* gaseous ZrCp(NH2)2⁺, cation of: diamido(cyclopentadienyl)zirconium: ωB97M-V//ωB97X-D3(BJ) ground-state multiplicity 1
* gaseous Ta(SH)2⁺, rearranged, cation of: bis(sulfanyl)tantalum: ωB97M-V//ωB97X-D3(BJ) ground-state multiplicity 1
* gaseous VBr: ωB97M-V//PBE0-D3(BJ) spin multiplicity of the ground state 5
* gaseous WCl4I: ωB97M-V//ωB97X-D3(BJ) ground-state multiplicity 2